{"compound": "SiH2I(ads) on Si-terminated t-MoSi2(112) with preadsorbed Si (16.9 nm⁻²)", "system": "1.24 nm² surface supercell", "method": "rev-vdW-DF2", "remark": "the surface itself rearranges; the layer rearranges into a lower form than its reference; the layer has a lower arrangement that the search missed", "shortest bond from adsorbate Si to surface Si [Å]": 2.34, "Si-H bond length of the adsorbed species [Å]": 1.49, "Si-I bond length of the adsorbed species [Å]": 2.50}
{"compound": "SiF2 on bare C54-phase TiSi2(001)", "system": "undissociated, 0.64 molecules/nm²", "method": "r2SCAN+rVV10", "remark": "the thin slab distorts; the surface is metastable, as it has a lower form; a bond of the surface opens", "shortest adsorbate Si–surface Si bond length [Å]": 2.28, "shortest bond from adsorbate F to surface Ti [Å]": 2.14, "largest Δd(Si-F) on adsorption [Å]": 0.126}